Computed values

## orthorhombic Ag2SiO3 [P212121, #19], electron carriers
r2SCAN with spin–orbit coupling results
remark: The undoped crystal's own electrons and holes change the coefficient by 10 μV/K or more up to 10¹⁸ per cm³ at 900 K, and the second set's often at heavier doping and lower temperature too. Those values hang on the gap, and on giving electrons and holes the same relaxation time. r2SCAN usually makes a gap too narrow. HSE06 gives these bands a gap of 2.00 eV
Seebeck coefficient at 300 K and a carrier concentration of 1e+18 cm⁻³: -407 μV/K
Seebeck coefficient at 300 K and a carrier concentration of 1e+19 cm⁻³: -216 μV/K
Seebeck coefficient at 300 K and a carrier concentration of 1e+20 cm⁻³: -69 μV/K

## cubic UCdBa2O6 [Fm-3m, #225], electron carriers
HSE06 with spin–orbit coupling results
remark: The electrons are so heavy that they may hop rather than move in bands, which the calculation assumes
Seebeck coefficient at 300 K and a carrier concentration of 1e+18 cm⁻³: -809 μV/K
Seebeck coefficient at 300 K and a carrier concentration of 1e+19 cm⁻³: -610 μV/K
Seebeck coefficient at 300 K and a carrier concentration of 1e+20 cm⁻³: -411 μV/K
Seebeck coefficient at 300 K and a carrier concentration of 1e+21 cm⁻³: -207 μV/K